Calculated properties

gamma titanium monoaluminide, at a pressure of 6 GPa
functional: DFT (PBE)
ΔV/V: -4.680 %

SbCoS$_3$ [No. 99], at a pressure of 2.5 GPa
functional: DFT (PBEsol)
ΔV/V: -3.517 %